Computed values

TiHfC2 (P4/mmm) / PBE / bulk modulus B 239 GPa